Computed values

When TaTi3Si4 (Pmmm) is calculated with r2SCAN, the formation energy is -0.45 eV per atom.
When RuNi3GeSi3 (Pm) is calculated with PBEsol, the formation energy is -0.55 eV per atom.
When TiO2 (Pnma) is calculated with PBEsol (remark: doubtful: it includes the strain energy of another functional's geometry), the formation energy is -3.10 eV per atom. Experimentally, TiO2 (rutile, P42/mnm) has a formation enthalpy of -944 kJ/mol (298 K).
We ran r2SCAN on CaAl2HfO6 (Imm2) (remark: doubtful: it includes the strain energy of another functional's geometry) and found that its formation energy is -3.45 eV per atom.
We ran PBEsol on Pb2ScTaO6 (Pmm2) (remark: doubtful: it includes the strain energy of another functional's geometry) and found that its formation energy is -2.52 eV per atom.
When Zn3CTe (Pmmm) is calculated with PET-MAD-S 1.6 (machine-learned potential), the formation energy is 0.25 eV per atom.
We ran PBE on HfZr2SiN2 (Amm2) (remark: doubtful: it includes the strain energy of another functional's geometry) and found that its formation energy is -0.99 eV per atom.
When Li2SiO3 (Cmc21) is calculated with r²SCAN+rVV10, the formation energy is -2.77 eV per atom. In experiments on it, the formation enthalpy is -1648.5 kJ/mol (298 K).